Simulation summary

According to ωB97M-V//ωB97X-D3(BJ), the gas-phase dissociative electron attachment e⁻ + Sn(OH)(Me-amd) → Sn(OH) + Me-amd⁻ (Me-amd: N,N'-dimethylacetamidinato) (remark: not checked against measurements) has a 0 K thermochemical threshold energy of 1.80 eV.
According to harmonic transition-state theory on rev-vdW-DF2, the Al–Cl scission step Al(CH$_{3}$CH(CH$_{3}$)O)Cl(a) → Al(CH$_{3}$CH(CH$_{3}$)O)(a) + Cl(a) on the γ-TiAl(110) slab with Al termination (remark: this method missed its lab check on barriers) has a log10 k$_{fwd}$ (s⁻¹) at 200 °C of 4.3, a log10 k$_{fwd}$ (s⁻¹) at 300 °C of 5.9, a log10 k$_{fwd}$ (s⁻¹) at 400 °C of 7.0 and a log10 of the backward rate constant in site⁻¹ s⁻¹ at 300 °C and unit coverages of 12.2.
According to PBEsol (partly with r2SCAN force constants) + T-matrix and Boltzmann transport, the point defect As$_\text{i}$ in wurtzite aluminium nitride (space group P6$_{3}$mc) (direction-averaged, defect charge -1, carrier-phonon scattering not included) (remark: the same calculation in r2SCAN missed its lab check on dopants that give free carriers; the defect's scattering is probably a little low; rough, as it's largely extrapolated to long waves; rough, as an atom is too loosely held to be harmonic) has a lattice thermal conductivity at 300 K for a defect concentration of 1 × 10²¹ cm⁻³ of 14.3 W m⁻¹ K⁻¹.
According to r²SCAN, an O atom (bonded to 2 In and 1 Ga; 3.81 Å from the defect) at interstitial H (charge +1; as a hydroxyl; nearest metals Ga at 2.3 Å, In at 2.8 Å, In at 2.9 Å, In at 3.2 Å and In at 3.3 Å) in amorphous InGaZnO4 of low density (5.53 g/cm³) (remark: not checked against measurements; a learned potential made the glass; without the cell's charged background, about 0.2 eV higher per unit of positive charge; with the core hole its sign may differ) has an initial-state contribution to the O 1s binding energy shift from the average over O atoms in the defect-free film of -0.09 eV and an O 1s BE shift (initial state only, same atom, defective minus pristine) of 0.20 eV.
At the ωB97M-V//ωB97X-D3(BJ) level, gaseous MoF5(NCO) (name: pentafluoro(isocyanato)molybdenum) (remark: not checked against measurements; a structure keeps a stray imaginary mode) shows an adiabatic electron affinity (AEA) of 4.45 eV.
At the scalar-relativistic r2SCAN level, an isolated system of one neutral rubidium atom and one neutral iridium atom (lowest-energy electronic solution found, vs. two non-interacting atoms) (remark: not checked against measurements) shows a potential energy of interaction with the atoms 0.8 Å apart of 608.2 eV, a potential energy of interaction with the atoms 0.9 Å apart of 371.5 eV and a potential energy of interaction with the atoms 1 Å apart of 228.6 eV.
At the PBE0-D3(BJ)//ωB97X-D3(BJ) level, the gas-phase ion-pair formation e⁻ + Hguan → (CH3)2CHNHC(N(CH3)2)NC(CH3)2⁺ + H⁻ + e⁻ (parent molecule: N,N'-diisopropyl-N'',N''-dimethylguanidine) (remark: not checked against measurements) shows a 0 K thermochemical threshold energy of 7.24 eV.
According to DD-r2SCAN, the (C$_\text{Si}$ + F$_\text{C}$) complex in 4H-carborundum (lowest-energy configuration for each charge state) (remark: not checked against measurements) has a relaxation volume for q = +2, E$_{F}$ at the VBM of -3.8 Å3, a V$_{rel}$ (q = +2, E$_{F}$ = CBM) of -2.8 Å3, a strain derivative of the defect formation energy, dE_f/dε, for biaxial tension in the (001) plane, q = +2, E$_{F}$ at the VBM of 0 meV/%, a dE_f/dε for uniaxial stress ∥ [100] (ε > 0 in tension, q = +2, E$_{F}$ = E$_{VBM}$, min. over orientations) of -55 meV/% and a max ∂E$_{form}$/∂ε for [100] uniaxial stress, tension positive, maximum taken over orientations, charge state q = +2, ε$_{F}$ = VBM of 110 meV/%.
According to TASK on r2SCAN geometries, In-doped ZnO (P63mc, 2.78% of Zn sites substituted, 1.2×10²¹ cm⁻³) (without spin-orbit coupling, periodic arrangement of neutral dopant atoms, undoped bulk r2SCAN cell dimensions) (remark: not checked against measurements) has a Fermi level position above the CBM (pristine host, same electron density, compensating jellium) of 1.150 eV.
According to rev-vdW-DF2, CH3CH(CH3)NCHCH adsorbed on Si-terminated NiSi2(111) has a d$_{min}$(C–Si), adsorbate C to surface Si of 1.85 Å, a d$_{min}$(N–Si), adsorbate N to surface Si of 1.78 Å, a d$_{max}$(C-C) within the adsorbate of 1.53 Å and a maximum C–N bond distance in the adsorbate of 1.49 Å.
At the r2SCAN + T-matrix and Boltzmann transport level, the point defect K$_\text{C}$ in cubic carbon (C) (space group Fd$\bar{3}$m) (charge state +1, 2 unpaired electrons, free-carrier scattering neglected, defect concentration 1 × 10²⁰ cm⁻³) (remark: this method missed its lab check on dopants that give free carriers; leaves out scattering by the defect's spin or reorientation) shows a mode-averaged phonon scattering rate at 4 THz due solely to defect-induced mass disorder of 0.25 ns⁻¹, a mode-averaged phonon scattering rate at 6 THz due solely to defect-induced mass disorder of 1.6 ns⁻¹, a mode-averaged phonon scattering rate at 8 THz due solely to defect-induced mass disorder of 7.4 ns⁻¹, a mode-averaged phonon scattering rate at 12 THz due solely to defect-induced mass disorder of 140 ns⁻¹, a mode-averaged phonon scattering rate at 16 THz due solely to defect-induced mass disorder of 130 ns⁻¹ and a mode-averaged phonon scattering rate at 24 THz due solely to defect-induced mass disorder of 70 ns⁻¹.
According to r2SCAN ΔSCF on r2SCAN+rVV10 geometries, an O atom (bonded to 2 O) of intact adsorbed O3 on a-Si$_{3}$N$_{4}$ with 4.3 NH$_{2}$/nm² and 4.3 NH/nm² (adsorption density 0.86 nm⁻²) (remark: its lab check passed, but had no case like this; one small patch, and a learned potential made the glass; the surface is metastable, as it has a lower form; at best metastable, as a reacted form is lower; less sure, as electrons probably drifted into a level that the hole pulls down) has an O 1s binding energy (referenced to the vacuum level of the adsorbate-free surface, calibrated to one measured line) of 537.91 eV.
According to r2SCAN + a Boltzmann size-effect model, NaTl-type LiZn (Fuchs–Sondheimer p = 0, no grain-boundary scattering, averaged over orientations) (remark: not checked against measurements; its bulk resistivity comes from a calculation that missed its lab check) has a 295 K resistivity of a 5 nm-thick film of 15.1 μΩ cm, a 295 K resistivity of a 10 nm-thick film of 11.3 μΩ cm, a 295 K resistivity of a 20 nm-thick film of 9.22 μΩ cm and a 295 K resistivity of a 50 nm-thick film of 7.99 μΩ cm.
According to r2SCAN+rVV10, the etch step NF3(g) → F (on 2 Ru) + 2 F (each on 3 Ru) + N (on 1 Ru) (NF3 breaking its N-F bond) on clean Ru(0001) surface (1.01 nm² supercell) (remark: not checked against measurements) has an adsorption energy before reaction (negative if bound) of -0.63 eV and an energy of reaction, separated reactants to product of -7.36 eV.
According to PBE0-D3(BJ)//ωB97X-D3(BJ), dissociative electron attachment to gas-phase RhF(CO)$_{3}$ yielding F⁻ and Rh(CO)$_{3}$ (remark: not checked against measurements) has a 0 K thermochemical threshold energy of 0.92 eV.
According to PBEsol, the point defect Cu$_\text{Al}$ in cubic aluminium antimonide (AlSb) (space group F$\bar{4}$3m) (defect charge of -2) (remark: its small supercell probably lowers the symmetry) has a diagonal element of the isotropic on-site force-constant matrix of Cu of 5.9 eV/Å².